Computed values

a shorted capacitor of polar (Pca21) Hf0.5Zr0.5O2 (001) between Ti-ended TiN(111) electrodes, 8 cation planes thick, ordered alloy, rock-salt TiN strained to fit the film, abrupt single-domain model, polarization counted from cubic fluorite, with 1/2 N added for each outermost cation at its top interface, at the bottom electrode by PBEsol with a finer k-mesh on r2SCAN+rVV10 geometries (remark: the same calculation in r2SCAN+rVV10 missed its lab check; a band edge is near the Fermi level in r2SCAN+rVV10, so carriers may spill into the film; electrons in the film probably pin an interface's barrier; includes any change in the interface's bonding) -> ΔΦ<sub>B</sub> for electrons (P away from electrode − P toward electrode) 0.41 eV